{"compound": "Tl8USe6", "space_group": "R-3", "method": "r²SCAN+rVV10", "electrons per atom (filled shells, Se 4p)": 4.4, "band centre from the valence band top (filled shells, Se 4p) [eV]": -2.40}
{"compound": "AgTe2Se4", "space_group": "#2", "method": "r²SCAN+rVV10", "interband ε2 (3 eV)": 21, "interband ε2 (5 eV)": 2.7}
{"compound": "La3SiN", "space_group": "Pnma", "method": "r²SCAN+rVV10", "formation energy [eV per atom]": -0.99}
{"compound": "RhPd14Ga", "space_group": "#38", "method": "DFT (r2SCAN)", "magnetisation [T]": 0.26, "spin polarisation at Fermi level [%]": -54}
{"compound": "Mg8Au2Ga", "space_group": "Immm", "method": "DFT (r2SCAN)", "nearest neighbours (Mg–Au) [Å]": 2.78, "nearest neighbours (Mg–Ga) [Å]": 2.87, "nearest neighbours (Mg–Mg) [Å]": 2.91}
{"compound": "BaAgIn2Sn", "space_group": "#44", "method": "DFT (r2SCAN)", "mean Bader charge (Ba) [e]": 1.26, "mean Bader charge (Ag) [e]": -0.43, "mean Bader charge (In) [e]": -0.13, "mean Bader charge (Sn) [e]": -0.58}
{"compound": "La6PTe3S2", "space_group": "#12", "method": "r²SCAN+rVV10", "band centre from the Fermi level (filled shells, Te 5s) [eV]": -11.88, "electrons per atom (filled shells, Te 5p)": 4.4, "band centre from the Fermi level (filled shells, Te 5p) [eV]": -3.55, "electrons per atom (filled shells, S 3p)": 4.5, "band centre from the Fermi level (filled shells, S 3p) [eV]": -4.64}
{"compound": "Cu2CdGeSe2S2", "space_group": "#5", "method": "DFT (r2SCAN)", "distance to the next valence band [eV]": 0.01}
{"compound": "Pt3RhTe8", "space_group": "#12", "method": "r²SCAN+rVV10", "resistivity times mean free path along worst axis [×10⁻¹⁶ Ω m²]": 47.4}
{"compound": "Ra3Y2MoO9", "space_group": "P-3m1", "method": "DFT (r2SCAN)", "distance to the next valence band [eV]": 0.00}
{"compound": "CaLaPd2In4", "space_group": "Amm2", "method": "DFT (r2SCAN)", "bulk modulus [GPa]": 72}
{"compound": "MgTa4Pt5", "space_group": "#123", "method": "DFT (r2SCAN)", "interband ε2 (0.5 eV)": 65, "interband ε2 (0.75 eV)": 38, "interband ε2 (1 eV)": 40, "interband ε2 (1.25 eV)": 37, "interband ε2 (1.5 eV)": 33, "interband ε2 (2 eV)": 25}